First-principles data

(100) Si<sub>2</sub>CSn surface (Fmm2), slab thickness = 16.5 Å by PBEsol -> conduction band minimum below the vacuum level 4.15 eV